First-principles data

## SiHCl3 on Rh(211)
detailed balance with unit sticking on optB88-vdW//rev-vdW-DF2 results
remark: the same calculation in rev-vdW-DF2 missed its lab check on binding energies; some starts fell apart, so it may be short-lived
log10(k_des/s⁻¹) at 200 °C: 6.3
log10(k_des/s⁻¹) at 300 °C: 8.0
log10(k_des/s⁻¹) at 400 °C: 9.1

## Si-terminated MoSi2(10-11) slab (hexagonal bulk structure) with MoOBr2 adsorbed
detailed balance with unit sticking on rev-vdW-DF2 results
remark: this method missed its lab check on binding energies
log10(k_des/s⁻¹) at 200 °C: -27.5
log10(k_des/s⁻¹) at 300 °C: -19.4
log10(k_des/s⁻¹) at 400 °C: -13.8

## cyclo-C(CH2CH3)CH2CH2CH2CH2CH adsorbed on Mo(111)
detailed balance with unit sticking on optB88-vdW//rev-vdW-DF2 results
remark: the same calculation in rev-vdW-DF2 missed its lab check on binding energies
log10(k_des/s⁻¹) at 200 °C: 3.1
log10(k_des/s⁻¹) at 300 °C: 5.8
log10(k_des/s⁻¹) at 400 °C: 7.7

## SiH3Br adsorbed on Si-terminated C54-TiSi2(111)
detailed balance with unit sticking on rev-vdW-DF2 results
remark: this method missed its lab check on binding energies; a pose with a barely broken bond is lower; some starts fell apart, so it may be short-lived
log10(k_des/s⁻¹) at 200 °C: 12.3
log10(k_des/s⁻¹) at 300 °C: 12.7
log10(k_des/s⁻¹) at 400 °C: 13.0

## NO adsorbed on the (111) facet of CoSi2 with Si as the terminating layer
detailed balance with unit sticking on RPBE//rev-vdW-DF2 results
remark: the same calculation in rev-vdW-DF2 missed its lab check on binding energies
log10(k_des/s⁻¹) at 200 °C: 6.6
log10(k_des/s⁻¹) at 300 °C: 8.4
log10(k_des/s⁻¹) at 400 °C: 9.7

## SiHCl3 adsorbed on Co/Si-terminated CoSi(100)
detailed balance with unit sticking on rev-vdW-DF2 results
remark: this method missed its lab check on binding energies; a pose with a barely broken bond is lower; some starts fell apart, so it may be short-lived
log10(k_des/s⁻¹) at 200 °C: 4.6
log10(k_des/s⁻¹) at 300 °C: 6.6
log10(k_des/s⁻¹) at 400 °C: 8.0

## cyclo[C(CH3)CH2CH2CH2CH] adsorbed on Ru(0001)
detailed balance with unit sticking on rev-vdW-DF2 results
remark: this method missed its lab check on binding energies
log10(k_des/s⁻¹) at 200 °C: 1.7
log10(k_des/s⁻¹) at 300 °C: 4.6
log10(k_des/s⁻¹) at 400 °C: 6.6

## cyclo[C(CH2CH3)CH2CH2CH2CH]/RuAl(100) adsorption system (Al-terminated surface)
detailed balance with unit sticking on optB88-vdW//rev-vdW-DF2 results
remark: the same calculation in rev-vdW-DF2 missed its lab check on binding energies
log10(k_des/s⁻¹) at 200 °C: 6.3
log10(k_des/s⁻¹) at 300 °C: 8.4
log10(k_des/s⁻¹) at 400 °C: 9.8

## WCl3 adsorbed on Si-terminated tetragonal WSi2(112)
detailed balance with unit sticking on optB88-vdW//rev-vdW-DF2 results
remark: the same calculation in rev-vdW-DF2 missed its lab check on binding energies
log10(k_des/s⁻¹) at 200 °C: -35.7
log10(k_des/s⁻¹) at 300 °C: -26.3
log10(k_des/s⁻¹) at 400 °C: -19.8

## CpH adsorbed on Al-terminated Al3Ti(110)
detailed balance with unit sticking on optB88-vdW//rev-vdW-DF2 results
remark: the same calculation in rev-vdW-DF2 missed its lab check on binding energies
log10(k_des/s⁻¹) at 200 °C: 8.6
log10(k_des/s⁻¹) at 300 °C: 10.0
log10(k_des/s⁻¹) at 400 °C: 11.0

## C2H2* on Al/Rh-terminated RhAl(110)
detailed balance with unit sticking on rev-vdW-DF2 results
remark: this method missed its lab check on binding energies
log10(k_des/s⁻¹) at 200 °C: -7.7
log10(k_des/s⁻¹) at 300 °C: -3.4
log10(k_des/s⁻¹) at 400 °C: -0.4

## HMe-amd adsorbed on Ir(111), HMe-amd: N,N'-dimethylacetamidine
detailed balance with unit sticking on optB88-vdW//rev-vdW-DF2 results
remark: the same calculation in rev-vdW-DF2 missed its lab check on binding energies
log10(k_des/s⁻¹) at 200 °C: -1.9
log10(k_des/s⁻¹) at 300 °C: 2.0
log10(k_des/s⁻¹) at 400 °C: 4.7

## SiHF3 adsorbed on Ru/Si-terminated CsCl-type RuSi(110)
detailed balance with unit sticking on rev-vdW-DF2 results
remark: this method missed its lab check on binding energies; a pose with a barely broken bond is lower; some starts fell apart, so it may be short-lived
log10(k_des/s⁻¹) at 200 °C: 13.5
log10(k_des/s⁻¹) at 300 °C: 13.7
log10(k_des/s⁻¹) at 400 °C: 13.8

## N(CH3)3 adsorbed on Pt(111)
detailed balance with unit sticking on optB88-vdW//rev-vdW-DF2 results
remark: the same calculation in rev-vdW-DF2 missed its lab check on binding energies
log10(k_des/s⁻¹) at 200 °C: 2.3
log10(k_des/s⁻¹) at 300 °C: 4.8
log10(k_des/s⁻¹) at 400 °C: 6.6

## HCN on Al-terminated γ-TiAl(110)
detailed balance with unit sticking on rev-vdW-DF2 results
remark: this method missed its lab check on binding energies
log10(k_des/s⁻¹) at 200 °C: -9.5
log10(k_des/s⁻¹) at 300 °C: -4.9
log10(k_des/s⁻¹) at 400 °C: -1.6

## N2 on W(110)
detailed balance with unit sticking on r2SCAN+rVV10//rev-vdW-DF2 results
remark: the same calculation in rev-vdW-DF2 missed its lab check on binding energies
log10(k_des/s⁻¹) at 200 °C: -5.1
log10(k_des/s⁻¹) at 300 °C: -1.4
log10(k_des/s⁻¹) at 400 °C: 1.2

## HCl* on Al/Co-terminated CoAl(110)
detailed balance with unit sticking on r2SCAN+rVV10//rev-vdW-DF2 results
remark: the same calculation in rev-vdW-DF2 missed its lab check on binding energies; the slab's lower magnetic state isn't used
log10(k_des/s⁻¹) at 200 °C: 11.4
log10(k_des/s⁻¹) at 300 °C: 11.8
log10(k_des/s⁻¹) at 400 °C: 12.0

## Cu(hfac)(cod) adsorbed on Al-terminated θ-CuAl2(001), cod: 1,5-cyclooctadiene, hfac: hexafluoroacetylacetonate
detailed balance with unit sticking on optB88-vdW//rev-vdW-DF2 results
remark: the same calculation in rev-vdW-DF2 missed its lab check on binding energies; a bond is so stretched that an adsorbate may be little more than its pieces; some starts fell apart, so it may be short-lived
log10(k_des/s⁻¹) at 200 °C: -17.0
log10(k_des/s⁻¹) at 300 °C: -10.7
log10(k_des/s⁻¹) at 400 °C: -6.3